1. B2 cobalt aluminide: AM05 energy of formation -0.63 eV per atom [measured: formation enthalpy -108 kJ/mol]
2. ordered Al0.75Ga0.25N [P63mc]: PET-OMAD-S (machine-learned potential) energy of formation -1.27 eV per atom
3. ordered Ba0.5Ca0.5NbO3 [P4/mmm]: PBE energy of formation -2.78 eV per atom
4. cadmium silicon arsenide (CdSiAs2) [P3m1]: LDA energy of formation 0.08 eV per atom [measured: CdSiAs2 (I-42d): formation enthalpy -74.5 kJ/mol, or -0.193 eV/atom]
5. ordered WS0.5Se1.5 [P-3m1], P-3m1 order with 20% unlike pairs: PET-OMat-S (machine-learned potential) (remark: doubtful: it includes the strain energy of another functional's geometry) energy of formation -0.60 eV per atom
6. MgCaCl4 [P2/m]: LDA (remark: doubtful: it includes the strain energy of another functional's geometry) energy of formation -2.33 eV per atom
7. ZrNi3 [Pm-3m]: SevenNet-l3i5 (machine-learned potential) energy of formation -0.44 eV per atom
8. InGaO3 [R-3]: BLYP energy of formation -1.60 eV per atom